α-cristobalite SiO2(101) surface with 4.9 single silanol groups per nm², band of the O-H stretch of weakly hydrogen-bonded OH bonded to Si (the higher in wavenumber of 2 such; 2 modes per cell) at the reacting site before the step O-H* + Hf(OEt)4 → O-Hf(OEt)3* + EtOH, supercell cross-section 1.6 nm² by PBEsol -> mean length of the stretching bonds 0.979 Å